Mo5Nb2Ta (space group No. 139)
functional: vdW-DF2
density of states within about 0.4 eV of the Fermi level: 0.599 states/eV per atom

CoLaN3 (space group No. 12), Fe on the Co site, with 8.33% iron
functional: BEEF-vdW
net spin moment of the cell: 0.998 μB
largest spin moment on one atom: 1.109 μB

Ag2AuPt (space group No. 166)
functional: r2SCAN meta-GGA
lattice constant a: 2.838 Å
lattice constant c: 28.69 Å
density: 15.13 g/cm³
mean distance to the nearest neighbour: 2.838 Å
mean distance from Ag to its 12 nearest neighbours: 2.868 Å

NiTaO4 (space group I41md), (110) surface, 7.0 Å film
functional: HSE06 hybrid DFT
calculated band gap: 1.84 eV